| Crystal | Space group | Case | Functional | Remark | dρ_0/dc (c → 0) [μΩ cm per at.%] |
|---|---|---|---|---|---|
| Al3Zr | Pm-3m | interstitial O next to a vacancy of Zr | PBEsol + defect scattering theory | not checked against measurements | 17.9 |
| cobalt disilicide | Fm-3m | Hf on Si's site near Si on Co's site | r²SCAN + defect scattering theory | not checked against measurements | 16.7 |